Simulation summary

Formula & Case & Functional & Remark & Principal ¹⁷⁷Hf hyperfine value (smallest in size) [MHz] & Principal ¹⁷⁷Hf hyperfine value (middle in size) [MHz] & Principal ¹⁷⁷Hf hyperfine value (largest in size) [MHz] \\
\hline
baddeleyite-type hafnium oxide & substitutional Sc on the Hf site next to substitutional W on the Hf site, charge -1, spin 1, about C1 symmetry, nucleus: Hf with 7 O at 2.04 to 2.25 Å, 3.42 Å from the atom with the most spin & HSE & hardly checked against measurements for such a metal; the isotropic part lacks core polarization & 7.68 & 8.14 & 8.68 \\